Simulation summary

tetragonal intermetallic CuAu (No. 123) (on the lattice of CuIn) was studied in PBE, where its lowest zone-center optical phonon frequency (negative if imaginary) equals 80.86 cm-1. A free-standing 2D crystal of tungsten ditelluride was studied in PBE, where its lowest zone-center optical phonon frequency (negative if imaginary) equals 115.4 cm-1. trigonal magnesium tin nitride (No. 156) was studied in PET-OMAD-S (machine-learned potential), where its lowest zone-center optical phonon frequency (negative if imaginary) equals 128.5 cm-1. monoclinic Tl2BiSbTe4 (No. 12) was studied in PET-OMat-S (machine-learned potential), where its lowest zone-center optical phonon frequency (negative if imaginary) equals 29.42 cm-1. Within PBEsol, cubic intermetallic WNi2Al (No. 225) is found to have a lowest zone-center optical phonon frequency (negative if imaginary) of 152.4 cm-1. hexagonal sodium zinc phosphide NaZnP (No. 186) was studied in PBEsol, where its lowest zone-center optical phonon frequency (negative if imaginary) equals 24.70 cm-1. Within PBE+D3(BJ), trigonal ordered In0.5Al0.5N (No. 156) (at 6 GPa) is found to have a lowest zone-center optical phonon frequency (negative if imaginary) of 137.5 cm-1. tetragonal As2S2Te (No. 109) was studied in MACE-MPA-0 (machine-learned potential), where its lowest zone-center optical phonon frequency (negative if imaginary) equals -144.4 cm-1. Within MACE-MPA-0 (machine-learned potential), trigonal Hg3SeTe2 (No. 164) is found to have a lowest zone-center optical phonon frequency (negative if imaginary) of -52.19 cm-1. orthorhombic B2NP (No. 35) (at 4.5 GPa) was studied in PBE+D3(BJ), where its lowest zone-center optical phonon frequency (negative if imaginary) equals -43.46 cm-1. Within PBE, cubic potassium sodium zinc fluoride KNaZn2F6 (No. 225) (at 12 GPa) is found to have a lowest zone-center optical phonon frequency (negative if imaginary) of -140.0 cm-1. Within PBEsol, cubic intermetallic PdHf2 (No. 225) is found to have a lowest zone-center optical phonon frequency (negative if imaginary) of 137.3 cm-1. trigonal selenium (No. 152) (+1.5% biaxial strain in the (0001) plane) was studied in PBE+D3(BJ), where its lowest zone-center optical phonon frequency (negative if imaginary) equals 123.7 cm-1. Within LDA, SiC (P-6m2) (+3.6% biaxial strain in the (0001) plane) is found to have a lowest zone-center optical phonon frequency (negative if imaginary) of 70.22 cm-1. HfSi5N8 (Pm) was studied in PET-OMat-S (machine-learned potential), where its lowest zone-center optical phonon frequency (negative if imaginary) equals 40.35 cm-1. tetragonal ordered Sr0.5Ca0.5 (No. 123) was studied in PBEsol, where its lowest zone-center optical phonon frequency (negative if imaginary) equals 109.0 cm-1.